DFT results

Ge dangling bond backed by two Si and one Ge near the interface of SiO₂ on relaxed Si₀.₂₅Ge₀.₇₅(001), z = 0.9 Å into Si₀.₂₅Ge₀.₇₅, with z = 0 at interface 1 | TASK (remark: one site in one model; the same calculation in HSE06 failed its lab check on Si and SiC) | transition level above valence band of Si0.25Ge0.75 (0/-1): 0.06 eV